DFT results

When perovskite cesium cadmium fluoride (-1.6% biaxial strain in the (001) plane) is calculated with PBE, the electron band mass is 0.41 m0.